{"formula": "antimony telluride (Sb₂Te₃)", "case": "knocked-on tellurium atom, quintuple-layer tetradymite, 6 bonded Sb, 140 atoms at 0 K with the r2SCAN+rVV10 lattice, PKA direction roughly 3° from [101̄0], 36° from pointing at a bonded neighbour, its line passing 1.9 Å from the Sb atom 2.6 Å ahead, a single 10.9 eV recoil event", "xc": "r2SCAN", "remark": "not checked against measurements", "potential energy over the perfect crystal's (at the trajectory's highest frame) [eV]": 8.31}
{"formula": "disilicon dinitride oxide (Si₂N₂O)", "case": "knocked-on oxygen atom, single 22.6 eV recoil event, 200-atom sinoite supercell with a > b > c at 0 K, struck atom 2-fold coordinated by Si, momentum along [-0.39 1 -0.21], at 48° to the direction of a bonded atom, initial line of flight passing 0.6 Å from the N atom 2.6 Å ahead", "xc": "r²SCAN molecular dynamics", "potential energy over the perfect crystal's (at 27.6 fs) [eV]": 13.02, "potential energy over the perfect crystal's (at 41.95 fs) [eV]": 18.11, "potential energy over the perfect crystal's (at 63.44 fs) [eV]": 16.11, "potential energy over the perfect crystal's (at 92.28 fs) [eV]": 16.74, "potential energy over the perfect crystal's (at 138.72 fs) [eV]": 15.29, "potential energy over the perfect crystal's (at 210.78 fs) [eV]": 14.57}
{"formula": "WSe2", "case": "recoiling W atom, 2H polytype, bonded to 6 Se, 150-atom cell at 0 K, at r2SCAN+rVV10's lattice, kicked about 3° off [0001], 48° from pointing at a bonded neighbour, on a line that passes 0.2 Å from the Se atom 4.9 Å ahead, one trajectory after a recoil of 17.2 eV", "xc": "RPBE on r²SCAN geometries", "remark": "not checked against measurements", "potential energy over the perfect crystal's (at the trajectory's highest frame) [eV]": 14.01}
{"formula": "IGZO (InGaZnO₄)", "case": "knocked-on oxygen atom, layered Ga/Zn-ordered structure (b < a < c), PKA bonded to 2 Ga and 2 Zn, 182-atom supercell at 0 K, recoil along [0.39 -1 -0.17], 62° from aiming at a bonded neighbour, passing 0.5 Å from the O atom 4.2 Å ahead, one trajectory after a 14.3 eV recoil", "xc": "r²SCAN molecular dynamics", "remark": "may be off, as a trajectory didn't conserve energy well; may depend on the k-points and the cell's size", "potential energy over the perfect crystal's (at 2.57 fs) [eV]": 0.64, "potential energy over the perfect crystal's (at 4.29 fs) [eV]": 1.44, "potential energy over the perfect crystal's (at 6.03 fs) [eV]": 2.26, "potential energy over the perfect crystal's (at 8.74 fs) [eV]": 3.37, "potential energy over the perfect crystal's (at 12.58 fs) [eV]": 4.99, "potential energy over the perfect crystal's (at 19.1 fs) [eV]": 7.88}
{"formula": "hexagonal silicon carbide (SiC)", "sg": "P6₃mc", "case": "knocked-on silicon atom, 4H phase, one MD run in a 192-atom cell at 0 K, primary knock-on atom at one of the nonequivalent lattice sites with 4 carbon neighbours, launched with 42.8 eV roughly 3° from [0001̄] and 68° from head-on with a bonded atom, its line of flight missing the carbon atom 3.1 Å ahead by 0.2 Å", "xc": "PBEsol on r²SCAN geometries", "remark": "not checked against measurements", "potential energy over the perfect crystal's (at the trajectory's highest frame) [eV]": 28.94}
{"formula": "cubic aluminum arsenide (AlAs)", "sg": "F4̄3m", "case": "knocked-on arsenic atom, one 46.9 eV recoil event along [-0.08 -1 -0.75] in a 144-atom cell at 0 K, 4-fold coordinated by Al, launched 33° from the vector to a bonded neighbour, initial line of flight passing 0.6 Å from the As atom 4.0 Å ahead", "xc": "RPBE on r²SCAN geometries", "remark": "not checked against measurements", "potential energy over the perfect crystal's (at the trajectory's highest frame) [eV]": 30.10}
{"formula": "tungsten disulfide (WS₂)", "case": "knocked-on sulfur atom, 2H stacking, PKA with 3 bonded W, 150-atom cell, 0 K, lattice from r2SCAN+rVV10, launched along [0.7 0.3 -1 0.48] (31° from a bonded neighbour), path 0.8 Å from the S atom 4.4 Å in front, one trajectory with 56.3 eV recoil energy", "xc": "HSE06 on r²SCAN geometries", "remark": "not checked against measurements", "potential energy over the perfect crystal's (at the trajectory's highest frame) [eV]": 41.76}